SCAN0 gives a substitutional La impurity at the Ti site in GaTiF5 [C2/c, monoclinic] (1 in 4) a computed energy separation between the highest filled and lowest empty states of 1.760 eV, a total spin moment m_s of the cell of 1 μ_B and a largest local magnetic moment (spin contribution) of 0.857 μ_B. r2SCAN predicts that a substitutional S impurity at the O site (next to 2 Bi and 1 In) in BiInO4 [Cmmm, orthorhombic] (1 in 16) (remark: doubtful: the k-points may have missed a band edge, or a crossing of bands) has a computed energy separation between the highest filled and lowest empty states of 0.021 eV. HSE06 gives a substitutional Sb impurity at the Si site in wurtz-stannite CdAg2SiS4 (1 in 4) a computed energy separation between the highest filled and lowest empty states of 0.599 eV, a total spin moment m_s of the cell of 1 μ_B and a largest local magnetic moment (spin contribution) of 0.208 μ_B. GW (G₀W₀@r²SCAN) predicts that a substitutional F impurity at the O site (site 4 of 7) in ZrNa2Ge2O7 [P-1, triclinic] (1 in 14) has a computed energy separation between the highest filled and lowest empty states of 2.826 eV. LDA gives a substitutional P impurity at the S site in VCuK2S4 [Fddd, orthorhombic] (1 in 16) a computed energy separation between the highest filled and lowest empty states of 0.210 eV. DD-PBE0 predicts that a substitutional N impurity at the O site (site 3 of 8) in NbTaY2O8 [P1, triclinic] (1 in 24) has a computed energy separation between the highest filled and lowest empty states of 3.238 eV, a total spin moment m_s of the cell of 1 μ_B and a largest local magnetic moment (spin contribution) of 0.664 μ_B. PBEsol+SOC gives a substitutional I impurity at the S site (site 1 of 4) in SeS2 [P1, triclinic] (6.25% I) a computed energy separation between the highest filled and lowest empty states of 0.420 eV. LDA gives rocksalt SnTe a computed energy separation between the highest filled and lowest empty states of 0.043 eV.